Simulation summary

BaEuMnS3 (Cmcm); r2SCAN+rVV10; volume: 26 Å³/atom
Fr3GaF6 (Fm-3m); r2SCAN; volume: 22 Å³/atom